DFT results

## ScNiSn (P-62m), neutral Sn vacancy, 27-atom cell
DFT (r2SCAN) results
electronic density of states near the Fermi level (within about 0.4 eV): 0.466 states/eV per atom

## SrInAlTe4 (P4/nbm), (100) surface, 12.4 Å film
r2SCAN+rVV10 results
CBM depth below vacuum: 4.26 eV

## H1 I1 Na2 S1 (P2_1/m), V_{Na}[0] (7-fold site), 40-atom supercell, elemental reference states
PET-OMat-S+D3(BJ) (machine-learned potential) results
E_f: 2.59 eV

## Ca2AgO6I (R3)
hybrid DFT (HSE06) results
theoretical E_gap (HOMO-LUMO): 2.865 eV